Formula	Space group	Case	Functional	Remark	Result
tetragonal Nb3O10Sr4	I4/mmm	neutral Sr vacancy (12-fold site), 34-atom cell	HSE12	-	density of states within about 0.4 eV of the Fermi level 0.166 states/eV per atom
rhombohedral AgI6Na2Y	R3	neutral O at an interstitial site, 30-atom cell, from the pure elements	DFT (r2SCAN)	-	defect formation energy -0.53 eV
AgS2	Pa-3	-	hybrid DFT (HSE06)	-	calculated band gap 0.00 eV
CaAu4Cd2	I4/mmm	Pt substituting for Au, 1 in 16	MS-B86bl	doubtful: it includes the strain energy of another functional's geometry	substitution energy 0.12 eV
zircon-type CrO4Pr	-	(100) surface, 3.6 Å film	DFT (PBEsol)	-	density of states within about 0.2 eV of the Fermi level 1.346 states/eV per atom; spin polarisation near the Fermi level 100 %; largest spin moment on one atom 1.857 μB
monoclinic AlGaS3	Cc	-	vdW-DF2	-	volume 26.0 Å³/atom
Hf2SSe3	P21/m	sheet, 2 layers	r2SCAN+D3(BJ)	-	electron affinity 4.99 eV
trigonal Hg3S3Se5Zn5	P3m1	neutral Se vacancy (site 5 of 5), 48-atom cell	HISS	-	calculated widest gap near the Fermi level 1.441 eV; calculated gap between filled and empty levels 1.441 eV
RuPtAgAl	F-43m	neutral Pt vacancy, 32-atom cell, from the pure elements	DFT (PBEsol)	-	defect formation energy 1.30 eV
NTi2Zn MAX phase	-	(10-10) surface, 10.3 Å film	hybrid DFT (HSE06)	-	density of states within about 0.2 eV of the Fermi level 0.386 states/eV per atom
cubic Rh3Ti	Pm-3m	Y replacing Ti, 25% Y	DFT-LDA	-	density of states within about 0.4 eV of the Fermi level 0.908 states/eV per atom
monoclinic HfS2Te2W	Cm	-	rVV10	-	volume 24.3 Å³/atom
hexagonal Ga5Ta6	P63/mmc	neutral Ta vacancy (11-fold site), 44-atom cell, Ta-rich	DFT (PBEsol)	-	defect formation energy 2.45 eV
Mg2La3In4	C2/m	(110) surface, 9.0 Å film	DFT (r2SCAN)	-	density of states within about 0.2 eV of the Fermi level 0.570 states/eV per atom
Zr3Nb3Au2	R32	-	optB88-vdW	-	density of states within about 0.4 eV of the Fermi level 0.813 states/eV per atom
monoclinic AgAsO3	C2/m	-	hybrid DFT (HSE06)	-	calculated smallest direct gap 1.857 eV